CaGaTiZn in F-43m by DFT (PBEsol) -> net spin moment 0.23 μB/atom
Co5Pd in P-3m1, at 5 GPa by DFT (PBEsol) -> net spin moment 1.42 μB/atom
AlCo2Sc in Fm-3m, using the ScCo2Sn cell parameters by r2SCAN+SOC -> net spin moment 0.01 μB/atom
As2Ba2Mn3O2 in I-4m2 by PBEsol+U -> net spin moment 0.55 μB/atom
CrRh4 in I4/m by r2SCAN+SOC -> net spin moment 0.35 μB/atom
FeMnZn4 in P4/mmm, +1.6% strain along the [100] axis, no transverse cell relaxation by DFT (r2SCAN) -> net spin moment 1.09 μB/atom
Pt2Se4Te2Ti in P-3m1, -2% axial strain in the [11-20] direction by HSE06+D3(BJ) -> net spin moment 0.03 μB/atom
NiO8Re2 in P-3m1, ε_biax = +3% in the (0001) plane, all other strains zero by hybrid DFT (HSE06) -> net spin moment 0.18 μB/atom
Ti3Rh2Ag in P4/mmm by rev-vdW-DF2 -> net spin moment 0.15 μB/atom
F3Mn in R-3c, using the CoF3 cell parameters by TM -> net spin moment 1.00 μB/atom
FeSb2 in I4/mcm, on the lattice of FeBi2 by HISS -> net spin moment 1.06 μB/atom
F6MoSr in P312, +1.6% equibiaxial strain in (11-20) by DFT (PBEsol) -> net spin moment 0.25 μB/atom
BiCrO4 in C2/c by DFT-LDA -> net spin moment 0.17 μB/atom
CoNi4Pd in Cmmm, ε_biax = +2.25% in the (001) plane, all other strains zero by r2SCAN+rVV10 -> net spin moment 0.90 μB/atom
CaMn2NP in Cmcm by hybrid DFT (HSE06) -> net spin moment 1.11 μB/atom
MnPt in Pm-3m by LDA (VWN) (remark: not the ground state) -> net spin moment 2.21 μB/atom
FeIr3 in P4/mmm, ε_biax = +3.6% in the (110) plane, all other strains zero by AM05 -> net spin moment 0.00 μB/atom
FeZn2 in Cmcm by DFT-LDA -> net spin moment 0.72 μB/atom
Mn3O4Zn in P-43m by hybrid DFT (HSE06) (remark: not the ground state) -> net spin moment 1.88 μB/atom
CoLa2NiO6 in R-3 by AM05 -> net spin moment 0.20 μB/atom
FeGaMnPt in F-43m, using the MnFeNiGa cell parameters by TM -> net spin moment 1.01 μB/atom
O6Sr2VW in Fm-3m by hybrid DFT (HSE06) (remark: not the ground state) -> net spin moment 0.30 μB/atom
Fe2Ga2S5 in P-3m1, +1.2% axial strain in the [11-20] direction by PBEsol+SOC (remark: not the ground state) -> net spin moment 0.82 μB/atom
Au3Co in R-3m by DFT (PBEsol) -> net spin moment 0.45 μB/atom